Task: estimate the r2SCAN with HSE06 band edges result for an interstitial hydrogen atom in HgCd2O3 (R-3m) (in equilibrium with the competing phases the host would decompose into).
Answer: energy of formation for net charge +1 with the electron chemical potential at the VBM -0.62 eV